According to ωB97M-V//ωB97X-D3(BJ), the reaction HfH₂Cl₂(g) + e⁻ → HfH₂Cl⁺(g) + Cl(g) + 2e⁻ (remark: not checked against measurements) has an Eth (thermochemical, 0 K) of 12.94 eV.